{"compound": "double perovskite Sr2YIrO6", "space_group": "P21/c", "method": "HSE06", "calculated minimum direct band gap [eV]": 1.22}